HSE06+BSE run on Y2Ge2O7 (space group C2/m) finished: refractive index at 589 nm including excitonic effects = 1.917; vs expt.: Y2Ge2O7 (P41212): refractive index 1.84